Calculated properties

B2GP-PLYP-D3(BJ)//ωB97X-D3(BJ) run on gaseous RuCl(OH), name: chloro(hydroxo)ruthenium (remark: not checked against measurements) finished: first vertical ionization energy = 9.67 eV, adiabatic IP = 9.11 eV, electron affinity (vertical) = 1.98 eV, adiabatic electron affinity = 2.09 eV, vertical detachment energy of the anion = 2.19 eV
r²SCAN-D4//ωB97X-D3(BJ) run on gaseous CFClBr2, name: dibromochlorofluoromethane (remark: this method's mean absolute error is over its lab check's limit) finished: first vertical ionization energy = 10.26 eV
ωB97M-V//ωB97X-D3(BJ) run on gaseous BeS, name: beryllium monosulfide (remark: not checked against measurements) finished: first vertical ionization energy = 9.13 eV, adiabatic IP = 8.99 eV, electron affinity (vertical) = 2.13 eV, adiabatic electron affinity = 2.20 eV, vertical detachment energy of the anion = 2.26 eV
B2GP-PLYP-D3(BJ)//ωB97X-D3(BJ) run on gaseous ScCl2(NEtMe), name: dichloro(ethylmethylamido)scandium (remark: not checked against measurements) finished: first vertical ionization energy = 8.81 eV, adiabatic ionisation energy to the rearranged cation = 7.94 eV, electron affinity (vertical) = 0.79 eV, adiabatic electron affinity = 1.02 eV, vertical detachment energy of the anion = 1.23 eV
B2GP-PLYP-D3(BJ)//ωB97X-D3(BJ) run on gaseous In(NHMe)3, name: tris(methylamido)indium (remark: not checked against measurements) finished: first vertical ionization energy = 8.07 eV, adiabatic IP = 7.51 eV, adiabatic electron affinity = 0.51 eV, vertical detachment energy of the anion = 1.17 eV
PBE0-D3(BJ)//ωB97X-D3(BJ) run on gaseous SnHCl3, name: trichlorohydridotin (remark: not checked against measurements) finished: first vertical ionization energy = 11.37 eV, adiabatic IP = 10.78 eV, electron affinity (vertical) = 0.54 eV, adiabatic electron affinity = 1.92 eV, vertical detachment energy of the anion = 3.24 eV
ωB97M-V//ωB97X-D3(BJ) run on gaseous MoO2(Me-amd), name: (N,N'-dimethylacetamidinato)dioxomolybdenum (remark: not checked against measurements) finished: first vertical ionization energy = 7.78 eV, adiabatic IP = 7.39 eV, electron affinity (vertical) = 0.73 eV, adiabatic electron affinity = 1.11 eV, vertical detachment energy of the anion = 1.41 eV
PBE0-D3(BJ)//ωB97X-D3(BJ) run on gaseous VBr, name: vanadium monobromide (remark: not checked against measurements; not a one-electron transition, so may not be a spectrum's first strong band) finished: first vertical ionization energy = 7.52 eV